At the BEEF-vdW level, Ba2SrTi2O7 (space group Cmmm, orthorhombic) (remark: doubtful: it includes the strain energy of another functional's geometry) shows a mixing enthalpy with respect to I4/mmm Sr3Ti2O7 and I4/mmm Ba3Ti2O7 of 7.041 meV atom⁻¹.